First-principles data

## OsSbTe (space group P2₁/c)
hybrid DFT (HSE06) results
calculated band gap: 1.4 eV

## RbAlO₂ (space group I4̄2d)
WC results
harmonic mean of the directional hole effective masses: 1.748 m₀

## LaBiO2Te (space group I4mm), (100) surface, 6.1 Å film
MACE-MPA-0 (machine-learned potential) results
surface energy per unit area: 0.8 J/m^2

## Au2CuAg3In8 (space group P1)
DFT (PBEsol) results
enthalpy of formation: -0.1 eV/atom